{"compound": "first transition state for Ga–O bond cleavage in Ga(OH)2(H2O)-OGa(OH)2(H2O) (Ga2O3 cluster model) by HBr in water", "system": "3 further explicit waters, etchant at 1 mol/L, its parts already together, a path on which the metal first binds the new group; at this point: Ga-Br forms and H transfer", "method": "ωB97M-V/SMD//B3LYP-D4", "Wiberg bond index (WBI) for the Ga-O bond to the departing group": 0.48, "net atomic charge of the gallium centre from intrinsic atomic orbitals [e]": 1.24, "net atomic charge of the leaving O from IAO population analysis [e]": -0.81, "Wiberg bond order of the Ga–Br bond being formed": 0.36}
{"compound": "Int-1 of aqueous Ga–O bond breaking in the Ga2O3 model cluster Ga(OH)2(H2O)–OGa(OH)2(H2O) by H2O2 (no O–O cleavage)", "system": "3 further explicit waters, etchant at 1 mol/L, a path on which the metal first binds the new group; at this point: with the bond whole and a new group other than water on the metal", "method": "ωB97M-V/SMD//B3LYP-D4", "Wiberg bond index (WBI) for the Ga-O bond to the departing group": 0.46}
{"compound": "the intermediate in the aqueous cleavage of the Ga-O bond of GaCl2(H2O)-OGa(OH)2(H2O) (a cluster model of Ga2O3) by HCl", "system": "3 further explicit waters, etchant at 1 mol/L, its parts already together, a path on which the metal first binds the new group; at this point: with the bond whole and a new group other than water on the metal", "method": "ωB97M-V/SMD//B3LYP-D4", "Wiberg bond index (WBI) for the Ga-O bond to the departing group": 0.51, "net atomic charge of the gallium centre from intrinsic atomic orbitals [e]": 0.91, "net atomic charge of the leaving O from IAO population analysis [e]": -0.83}